Simulation summary

According to r2SCAN on HSE06 geometries, Y substituting for Al paired with C substituting for O (Y_Al–C_O) in α-Al2O3 (charge 0, spin 1, about C1 symmetry) has a summed spin population Σρ(Al) of 0.11 electrons, a summed spin population Σρ(C) of 1.47 electrons, a summed spin population Σρ(O) of 0.35 electrons and a summed spin population Σρ(Y) of 0.07 electrons. At the CCSD(T)//ωB97X-D3(BJ) level, the gas-phase reaction SiH(CH3)3 + CH3SH → Si(CH3)3(SCH3) + H2 shows an enthalpy of reaction at 298 K of -53.6 kJ/mol. According to PBE0-D3(BJ)/SMD//B3LYP-D4 with 12 explicit outer waters, the formation of [Au(C2H4NO2)(OH)(H2O)]⁺(aq) from [Au(C2H5NO2)(OH)(H2O)2]²⁺(aq) with release of H⁺ and H2O into solution (ligand, in any protonation state: glycinate) (remark: the same calculation in ωB97M-V/SMD missed its lab check; the method's mean absolute error on like measurements is 2.2 log units; a structure keeps a stray imaginary mode) has an ionisation constant pKa at 25 °C of -5.4. According to r2SCAN+rVV10 on rescaled r2SCAN geometries, one F atom captured by the C monovacancy in WC in P-6m2, no. 187 (F next to 6 W and 8 C, including the vacancy's formation, F taken from F2 gas, removed C referred to the pure element) (remark: not checked against measurements) has a heat of solution without zero-point correction of 0.30 eV and a solution energy including r2SCAN zero-point energy of 0.33 eV. According to r2SCAN+rVV10, a single V adatom on Al(111) (remark: this method missed its lab check on metal adatoms) has an adsorption energy relative to the free atom (negative = bound) of -2.748 eV. At the HSE06 level, C substituting for B paired with C substituting for B (C_B–C_B) in c-BN (charge -1, spin 1/2, about C1 symmetry, nucleus: N with 3 B at 1.47 to 1.49 Å, 1.95 Å from the atom with the most spin) (remark: this charge is never the stable one) shows a smallest-magnitude principal value of the ¹⁴N hyperfine tensor of 65.7 MHz, a ¹⁴N HFC principal value A_ii (second largest in magnitude) of 65.9 MHz, an A(¹⁴N) principal value (largest in magnitude) of 112 MHz and a core-polarization contribution to the ¹⁴N isotropic hyperfine coupling constant of -14.5 MHz. At the r2SCAN+rVV10 level, tetragonal (P42/nmc) ZrO2 with Ga on 12.5% of the cation sites and compensating vacancies on 3.12% of the O sites (clamped to the polar phase's (111) plane at 0% biaxial strain, in its own lowest orientation, one quasi-random Zr28Ga4O62 cell) (remark: the tetragonal cell is distorted, and is tetragonal only on average) shows a mean Bader net atomic charge on gallium of 1.97 e, a mean Bader net atomic charge on zirconium of 2.69 e and a mean Bader net atomic charge on oxygen of -1.34 e. At the ωB97M-V//ωB97X-D3(BJ) level, the gas-phase oxidative addition of CH4 to Pt(CH3)2(CO) to form PtH(CH3)3(CO) (remark: this method missed its lab check on transition metals' reaction enthalpies; a species has a lower, rearranged form) shows an enthalpy of reaction at 298 K of 122.7 kJ/mol, a reaction free energy ΔG at 100 °C and 1 bar of 175.2 kJ/mol, a reaction free energy ΔG at 200 °C and 1 bar of 189.5 kJ/mol, a reaction free energy ΔG at 300 °C and 1 bar of 203.5 kJ/mol and a reaction free energy ΔG at 400 °C and 1 bar of 217.4 kJ/mol. At the HSE06-D3(BJ)//r2SCAN+rVV10 level, the reaction O-GaMe2* + OH → O-GaMe(CH2)* + H2O (hydrogen abstraction by a radical; following O-H* + GaMe3 → O-GaMe2* + CH4; the grafted Ga is bonded to one O and one OH of the surface) on OH-terminated α-cristobalite SiO2(101) with 4.9 OH nm⁻² as single silanols (1.63 nm² cell) (remark: not checked against measurements; a lower path may exist; depends by tenths of an eV on whether the radical is hydrogen-bonded; depends on whether the radical takes a hydrogen bond; the saddle may be that of another motion) shows an E_act (adsorbed reactants → TS) of 0.34 eV, a transition state energy E_TS referenced to the non-interacting reactants of -0.19 eV and an E_a,rev (from adsorbed products) of 0.73 eV. At the r2SCAN level, an O atom (bonded to 1 In, 1 Ga and 2 Zn; to 2 In, 1 Ga and 1 Zn without the defect; 3.15 Å from the defect) at interstitial H (charge -1; as a hydroxyl; nearest metals Zn at 2.4 Å, Zn at 2.5 Å, Ga at 2.9 Å, Ga at 3.2 Å and In at 3.3 Å) in In-Ga-Zn oxide (amorphous, 3:1:2 metal atomic ratio) (remark: not checked against measurements; a learned potential made the glass; it may ionize in a larger cell; metals trap two of the electrons, and in HSE06 such forms are almost never as stable as charge +1; includes a lasting rearrangement of the glass; without the cell's charged background, about 0.2 eV higher per unit of positive charge; with the core hole its sign may differ) shows an O 1s binding energy shift in the initial-state approximation, relative to the O mean in the pristine film of -0.52 eV and an initial-state contribution to the O 1s binding energy shift, referenced to the same atom with no defect present of -0.07 eV. According to r2SCAN, Co substituting for Zr (Co_Zr) in ZrHfO4 in P-1, no. 2 (an ordered alloy) has a QTAIM charge of the Co atom with the defect in the +1 charge state of 1.75 e, a QTAIM charge of the Co atom with the defect in the -1 charge state of 1.68 e, a QTAIM charge of the Co atom with the defect in the -2 charge state of 1.40 e and a QTAIM charge of the Co atom with the defect in the -3 charge state of 0.97 e. At the PBEsol on r2SCAN geometries level, Mn on Mo's site in MoP in P-6m2 shows a local magnetic moment on Mn of 1.59 μ_B. According to LC-ωPBE-D3(BJ)/SMD//B3LYP-D4, the aqueous cleavage of the Hf-O bond of Hf(OH)3-OTi(OH)3 (a cluster model of doped or mixed HfO2) by HCl (3 further explicit waters, etchant at 1 mol/L, its parts already together, a path on which the metal first binds the new group) (remark: this method missed its lab check; the metal has fewer neighbors than in many solids, so may react far more easily than its film; the metal may hold too few waters; ωB97M-V's barriers on metals are below measured ones; forms with a further bridge, which can be much lower, were left out) has a Gibbs energy of activation at 25 °C taken as the largest increase from the reactants or any preceding minimum of 68.4 kJ/mol and a lg(k/s⁻¹) per bond from Eyring theory at 25 °C and c(preassociated etchant) = 1 mol/L of 0.8. According to PBEsol on HSE06 geometries, Sn substituting for Zr (Sn_Zr) in baddeleyite (ZrO2) (charge -1, spin 1/2, about C1 symmetry, nucleus: O with 3 Zr at 2.11 to 2.23 Å and 1 Sn at 2.37 Å, 2.37 Å from the atom with the most spin) (remark: this charge is never the stable one) has a ¹⁷O hyperfine coupling (A_xx + A_yy + A_zz)/3 of -44.3 MHz, an anisotropic part b of the ¹⁷O hyperfine interaction (A∥ = a_iso + 2b) of -4.52 MHz, an e²qQ/h for ¹⁷O of -1.73 MHz and a Voronoi spin population of the atom of 0.047 electrons. At the harmonic transition-state theory on rev-vdW-DF2 level, the dissociation of adsorbed AlCl3 into adsorbed AlCl2 and Cl on CH2CHCH2-precovered Al/Rh-terminated RhAl(110) (3.0 CH2CHCH2/nm²) (1.01 nm² cell) (remark: this method missed its lab check on clean surfaces' barriers; may be too fast, as any rise to the separated fragments isn't counted) shows a 200 °C forward rate constant, log10(k/s⁻¹) of 4.9, a 300 °C forward rate constant, log10(k/s⁻¹) of 6.3, a 400 °C forward rate constant, log10(k/s⁻¹) of 7.3 and a log10(s_r) at 300 °C, with s_r the reactive sticking coefficient without blocking by the layer of 0.0. According to HISS + transition-state theory with r2SCAN prefactors, F_O in a-InGaZnO4 (mean over sites) (remark: a learned potential made the glass; not checked against measurements; a lower hop is often missed; one hop doesn't show how mobile it is) has a log10 of the F hopping rate in s⁻¹ over the lowest barrier, charge state +1, at 100 °C of -12.2, a log10 of the F hopping rate in s⁻¹ over the lowest barrier, charge state +1, at 250 °C of -4.9 and a log10 of the F hopping rate in s⁻¹ over the lowest barrier, charge state +1, at 400 °C of -0.8. According to r2SCAN, the recoil ejection of F from the surface of (100) face of Si0.5Ge0.5, 2×1 reconstructed and covered with one hydrogen per dimer atom, after gaining 3.3 HF units per square nanometer (kick along the outward normal to the F atom, which has 1 F-Si bond to the surface and is outermost, 1.22 nm² cell at 0 K) (remark: on a coarse k-mesh that may miss the band edges) has a calculated band gap E_g of the slab prior to recoil of 1.88 eV. According to harmonic transition-state theory on RPBE//rev-vdW-DF2, the bond-breaking step that turns adsorbed SiF3I into adsorbed SiF2I plus fluorine adatom on Co/Si-terminated CoSi2(110) (remark: the path may rise further; only an estimate, as no saddle converged; the reactant is unbound in this method, so this means little) has a 200 °C forward rate constant, log10(k/s⁻¹) of 7.0, a 300 °C forward rate constant, log10(k/s⁻¹) of 7.9 and a 400 °C forward rate constant, log10(k/s⁻¹) of 8.5. According to r2SCAN+rVV10, layered hexagonal (held flat) GaN with Mg on 16.7% of the cation sites and Hf on 16.7% of the cation sites (clamped to the wurtzite phase's (0001) plane at -2% biaxial strain, one quasi-random Ga32Mg8Hf8N48 cell) has an effective coordination number of N of 3.2 and a mean bond length around N of 1.874 Å. At the G0W0@ωB97X-D3(BJ)//ωB97X-D3(BJ) level, gaseous S(OMe)2 (name: dimethoxosulfur) shows an electron binding energy of occupied level 7, numbered downward from the highest with degenerate levels taken together of 15.7 eV, an electron binding energy of occupied level 8, numbered downward from the highest with degenerate levels taken together of 16.3 eV, an electron binding energy of occupied level 9, numbered downward from the highest with degenerate levels taken together of 16.6 eV and an electron binding energy of occupied level 10, numbered downward from the highest with degenerate levels taken together of 17.4 eV. According to r2SCAN+rVV10, the reaction In(N2H4)* + N2H4(g) → In(N2H4)2* at a top In atom (originally bonded to 3 O and 3 F) on In2O3(111) (bixbyite, Ia-3, fluorinated surface, 3.4 F/nm²) (1.78 nm² cell) (remark: not checked against measurements; a state may be metastable) has a ΔE of ligand uptake of 0.26 eV. At the harmonic transition-state theory on rev-vdW-DF2 level, the reaction HI* → H* + I* on Mo(110) precovered with 10.7 F per nm² (1.12 nm² cell) (remark: this method missed its lab check on clean surfaces' barriers; an adsorbed state may be short-lived; the layer has a lower arrangement that the search missed; the layer rearranges into a higher form than its reference, and a lower one may exist; the saddle is mainly another motion than the bond's breaking) shows a 200 °C forward rate constant, log10(k/s⁻¹) of 13.0, a 300 °C forward rate constant, log10(k/s⁻¹) of 13.1 and a 400 °C forward rate constant, log10(k/s⁻¹) of 13.1. According to PBEsol on HSE06 geometries, Sc substituting for Mg paired with F substituting for O (Sc_Mg–F_O) in MgO (charge +1, spin 1/2, about C2v symmetry, nucleus: Mg with 6 O at 2.10 to 2.13 Å, 2.97 Å from the atom with the most spin, mean of 2 alike) has an e²qQ/h for ²⁵Mg of 1.29 MHz and a Voronoi spin population of the atom of 0.010 electrons. According to RPBE//rev-vdW-DF2, CH3CHOH on CO-precovered Ru(0001) (9.8 CO/nm²) (1.02 nm² cell) (remark: the same calculation in rev-vdW-DF2 missed its lab check on clean surfaces; includes a transfer of charge that depends on the cell, and is probably overstated; it binds differently on the clean surface) has a change in adsorption energy relative to the clean surface (positive = weaker binding) of -0.11 eV. At the r2SCAN+rVV10//rev-vdW-DF2 level, the reaction Sc(MeCp)3* → Sc(MeCp)2* + (MeCp)* on Al/Sc-terminated Al3Sc(111) precovered with 6.9 H per nm² (2.03 nm² cell) (remark: the same calculation in rev-vdW-DF2 missed its lab check on clean surfaces' barriers; the barrier may be too high, as the path starts above the reactants' lowest state; the surface itself rearranges; the search may have missed a lower arrangement of the layer; no saddle was found on the path; the clean surface's value is doubtful) shows a ΔE_max of the proposed path (covered − clean surface, gas-phase reference) of 0.18 eV. At the ωB97M-V//ωB97X-D3(BJ) level, gaseous MnCp(CO)(OH2) (name: aqua(carbonyl)(cyclopentadienyl)manganese) (remark: not checked against measurements; spin-contaminated) shows an anion vertical detachment energy (anion consists of loosely bound fragments) of 1.29 eV. At the PBE0-D3(BJ)/SMD//B3LYP-D4 level, water-induced Si–O bond scission in aqueous Si(OH)2F-OSi(OH)3 (a molecular model of SiO2) (1 further explicit water, in pure water, an alternative to the lowest path found, associative path) (remark: this method missed its lab check) shows a Gibbs energy of activation at 25 °C taken as the largest increase from the reactants or any preceding minimum of 80.1 kJ/mol. At the r2SCAN+rVV10 level, the removal of one surface atom as GeH(g) on Ge(100)-(2×1), with one H on each dimer atom (1.28 nm² cell) (remark: not checked against measurements; an upper bound) shows a lowest removal energy found among the sites, with any ligands supplied by the surface of 5.78 eV. At the r2SCAN+rVV10//rev-vdW-DF2 level, the reaction MoH2Cp2(g) + 4 SiHCl3(g) → MoSi2(s) + 2 SiCl4(g) + 5 C2H2(g) + H2(g) + 4 HCl(g) (remark: this method missed its lab check, putting depositions too far uphill) shows an electronic energy change of the reaction, ΔE of 13.03 eV, a reaction Gibbs energy at 200 °C with all gaseous species at partial pressures of 1 bar of 7.56 eV, a reaction Gibbs energy at 300 °C with all gaseous species at partial pressures of 1 bar of 6.54 eV and a reaction Gibbs energy at 400 °C with all gaseous species at partial pressures of 1 bar of 5.51 eV. At the rev-vdW-DF2 on r2SCAN+rVV10 geometries level, the reaction Ga-O + HF → Ga-F + H-O of one molecule with one Ga-O bond in Ga2O3 (amorphous) (at one 1.9 Å bond picked as typical, with the attacked Ga bonded to 4 O, and the leaving O to 3 Ga at angles of 101° and 137° to the bond) (remark: the same calculation in r2SCAN+rVV10 missed its lab check on reaction energies; a learned potential made the glass; other bonds change too; the search is unsure in glasses with a metal; the molecule falls apart with no barrier; includes a lasting rearrangement of the glass) shows a ΔE_rxn (vs. free molecule + empty glass, negative = favourable) of -0.07 eV. At the rev-vdW-DF2 level, the band of the Hf-F stretch of F bonded to Hf and Mo (mixed with the Hf-F stretch of F bonded to two Hf; the 3rd highest in wavenumber of 3 such; one mode per cell) at the reacting site after the step MoF6 → MoF5* + F* on bare monoclinic HfO2(-111) (1.3 nm² cell) (remark: other bonds also changed, which the equation doesn't show; the product may have lower forms) shows an average length of the stretching bonds of 2.104 Å. At the r2SCAN level, a Lu vacancy paired with an interstitial C atom (V_Lu–C_i) in LuAl3 in Pm-3m, no. 221 shows a relaxation volume in a 216-site supercell of -3.6 Å3, a distance from the point-defect atom to the closest aluminum atom of 1.99 Å, a C–vacancy-centre distance of 1.92 Å and a Bader net charge of the carbon atom forming the defect of -3.20 e.